Computed values

| Compound | Symmetry | System | Theory | Work function [eV] |
|---|---|---|---|---|
| W3GeSi5(100) surface | Fmm2 | film thickness 9.1 Å | PBEsol | 4.5 |
| NiMo(101) surface | P4/nmm | film thickness 10.9 Å | PBE | 4.8 |